DFT results

compound	case	functional	remark	result
the reaction Ru(CH3)Cl3* → RuCl3* + CH3* on Al/Ru-terminated RuAl(110)	-	harmonic transition-state theory on r²SCAN+rVV10//rev-vdW-DF2	the same calculation in rev-vdW-DF2 missed its lab check on barriers; the slab's lower magnetic state isn't used	log10 of the forward rate constant in s⁻¹ (200 °C) 5.8; log10 of the forward rate constant in s⁻¹ (300 °C) 7.1; log10 of the forward rate constant in s⁻¹ (400 °C) 8.0; log10 of the backward rate constant in s⁻¹ (300 °C, per site at unit coverages) 9.9
initially bare Ru(10-10), after adsorbing 26.2 H per nm²	reaction 1/2 H2(g) → H(surface), 0.92 nm² cell	rev-vdW-DF2//r²SCAN+rVV10	r2SCAN+rVV10 missed its lab check; r2SCAN+rVV10's magnetism here may be an artefact	mean reaction energy (from zero up to this coverage) -0.30 eV; mean reaction energy (from 17.4 per nm² up to this coverage) 0.07 eV
solid Ce(C13H28N3)3 (C13H28N3 has SMILES CC(C)N=C([N-]C(C)C)N(C(C)C)C(C)C)	molecular crystal, space group P21/c, 4 formula units per primitive cell	rev-vdW-DF2	this method missed its lab check on differences between like compounds; this functional's sublimation energies depend on the pseudopotentials	static sublimation energy (no vibrations) 184.4 kJ/mol; sublimation enthalpy at 298 K (estimated as the static energy minus 2RT) 179.4 kJ/mol; energy to separate the crystal into unrelaxed molecules 195.2 kJ/mol; energy change of a free molecule on relaxing from its shape in the crystal -10.8 kJ/mol
the aqueous cleavage of the B-O bond of B(OH)2-OSi(OH)3 (a cluster model of borosilicate glass) by H3PO4	4 further explicit waters, etchant at 1 mol/L, associative path	PBE0-D3(BJ)/SMD//B3LYP-D4	this method missed its lab check	Gibbs energy of the product complex relative to the separated reactants (25 °C) 31.1 kJ/mol